Simulation summary

orthorhombic perovskite NaMgF3 (001)/monoclinic Nb2O5 (100) heterostructure
functional: r²SCAN+rVV10 with HSE06 band edges
valence-band edge of NaMgF3 above that of Nb2O5: -2.43 eV
conduction-band edge of NaMgF3 above that of Nb2O5: 3.07 eV

I4/mmm Ba2ZrO4(001) on Fd-3m Ge(100)
functional: r²SCAN+rVV10 with HSE06 band edges
valence-band edge of Ba2ZrO4 above that of Ge: -3.87 eV
conduction-band edge of Ba2ZrO4 above that of Ge: 0.0660 eV

hexagonal PbI2 (0001) [4H polytype]/cubic FeS2 (100) heterostructure
functional: r²SCAN+rVV10 with HSE06 band edges
valence-band edge of PbI2 above that of FeS2: -0.303 eV
conduction-band edge of PbI2 above that of FeS2: -0.343 eV

α-Mg3Sb2 (10-11)/TiO2 (101) [P4_2/mnm] heterostructure
functional: r²SCAN+rVV10 with HSE06 band edges
valence-band edge of Mg3Sb2 above that of TiO2: 3.18 eV
conduction-band edge of Mg3Sb2 above that of TiO2: 0.326 eV